{"compound": "a-InGaZnO4 (low density, 5.24 g/cc)", "system": "O atom (bonded to 1 In, 1 Ga and 1 Zn; 3.64 Å from the defect) at an O vacancy (charge +2; the missing O was bonded to 2 In and 2 Zn; nearest metals Zn at 2.3 Å, In at 2.5 Å, Zn at 3.1 Å, Ga at 3.3 Å and In at 3.3 Å)", "method": "HSE06 on r2SCAN geometries", "remark": "such values missed their lab check; a learned potential made the glass", "quadrupole coupling C_Q of ¹⁷O [MHz]": 6.50}